Computed values

Calculations on B₂InO₆Tl (space group R3̄) with BLYP yield a calculated band gap of 1.66 eV. Calculations on Bi₅InZr₃ (space group P6/mmm) with r2SCAN meta-GGA yield a calculated band gap of 0.00 eV. Calculations on Hf₂S₅SeSn (space group P3m1) (-3% isotropic strain within the (0001) plane) with DFT-LDA (remark: doubtful: the gap is so narrow that the bands may be crossed or inverted) yield a calculated band gap of 0.03 eV. With DFT-LDA, we obtain for V2TaNbO8 (space group Cmm2) (no spin) a calculated band gap of 0.00 eV. Calculations on AgCN (space group R3m) (+0.5% isotropic strain within the (112̄0) plane) with HSE06+D3 yield a calculated band gap of 4.72 eV. With PBEsol+DMFT, we obtain for Fe₂Ni₃Pt₂ (space group Cmmm) (+0.5% uniaxial deformation along [100]) a calculated band gap of 0.00 eV. Calculations on GeO₆PbTe (space group P6̄c2) (using the BaGeTeO₆ cell parameters) with r2SCAN meta-GGA yield a calculated band gap of 3.07 eV. With HSE06 hybrid DFT, we obtain for BaCuSbTe₃ (space group P2₁/m) a calculated band gap of 1.05 eV. Calculations on HOY (space group F4̄3m) (using the LaOH cell parameters) with HSEsol yield a calculated band gap of 4.48 eV. Experimentally, HOY (fcc) has an optical gap of 3.6 eV (film, direct allowed transitions, approximate value). Calculations on B2PAs (space group R3m) (+1.2% biaxial strain in the (10-10) plane) with evGW@r²SCAN yield a calculated band gap of 1.68 eV. Calculations on BrHSeZr (space group R3m) with GW (G0W0 from HSE06) yield a calculated band gap of 2.97 eV. Calculations on Li2CaPbCl6 (space group R3) (+3% uniaxial strain along [0001], other dimensions held) with PBE0 yield a calculated band gap of 6.08 eV. With DFT (PBEsol), we obtain for C₂FeP₂Ru₃Sc₂ (space group Cm) (+1.6% isotropic strain within the (100) plane) a calculated band gap of 0.00 eV. With vdW-DF2, we obtain for CaSc2Pt3 (space group P4/mmm) a calculated band gap of 0.00 eV. With HSE12s, we obtain for BaSb₂Zn (space group P4/nmm) (+2.4% (001) biaxial strain, out-of-plane dimension fixed) a calculated band gap of 0.00 eV. Calculations on FePd4Zn (space group P4/mmm) (+3.6% shear strain between [110] and [001]) with mTASK (remark: not the ground state) yield a calculated band gap of 0.00 eV. Calculations on PbTiSe3 (space group Amm2) with PBEsol+DMFT yield a calculated band gap of 0.50 eV. Calculations on Co₄Ni₂Pd₅Pt (space group P1) (ordered, space group P1, 35% unlike pairs) with r2SCAN meta-GGA yield a calculated band gap of 0.00 eV. Calculations on C₄H₈N₃O₄As (space group P1) (using the C₄H₈N₃O₄P cell parameters) with B3PW91 yield a calculated band gap of 5.01 eV. Calculations on AsU (space group Pm3̄m) with r2SCAN meta-GGA yield a calculated band gap of 0.00 eV. As measured, AsU (Fm-3m) has a band gap of 0 eV (a metal, no gap). With GFN1-xTB (tight binding), we obtain for PtS₆Se₂Zr₃ (space group R3̄m) (-0.8% uniaxial deformation along [0001]) a calculated band gap of 0.00 eV. With ωB97X, we obtain for AgAl₂AuO₄ (space group P6̄m2) a calculated band gap of 6.29 eV. With DFT (PBEsol), we obtain for S₄Te₄VW₃ (space group P3m1) a calculated band gap of 0.00 eV. With r²SCAN+D3(BJ), we obtain for CH4N2O (space group Pnma) a calculated band gap of 5.81 eV.